First-principles data

Calculations on Mo3Re (space group P4/mmm) with WC yield a density of states within about 0.4 eV of the Fermi energy of 0.827 states/eV per atom.